{"compound": "amorphous InGaZnO4 of low density (5.24 g/cm³)", "system": "Ga atom (bonded to 5 O; 3.67 Å from the defect) at interstitial H (charge -1; as a hydroxyl; nearest metals In at 2.6 Å, Zn at 2.6 Å, Ga at 3.0 Å, Ga at 3.0 Å and Ga at 3.1 Å)", "method": "DFT-r2SCAN", "remark": "not checked against measurements; a learned potential made the glass; metals trap two of the electrons, and in HSE06 such forms are almost never as stable as charge +1; without the cell's charged background, about 0.2 eV higher per unit of positive charge; with the core hole its sign may differ", "initial-state ΔBE(Ga 1s) vs. the Ga mean in the defect-free film [eV]": -0.30, "defect-induced initial-state shift in the Ga 1s binding energy of the same atom [eV]": -0.39}